Computed values

Task: estimate the HSE06 result for the Va_As-Zn_Ga associate in ZB gallium(III) arsenide (charge +1, spin 1/2, about Cs symmetry, nucleus: As with 4 Ga at 2.45 to 2.47 Å, 2.45 Å from the atom with the most spin) (remark: this charge is never the stable one).
Answer: CQ(⁷⁵As) 20.7 MHz, asymmetry parameter of the electric-field-gradient (EFG) tensor 0.58, atomic spin population (Voronoi partitioning) 0.046 electrons, s-projected spin magnetization within the atom's PAW sphere 0.002 electrons, p-orbital spin population in the atom's PAW sphere 0.019 electrons and d-orbital spin population in the atom's PAW sphere 0.002 electrons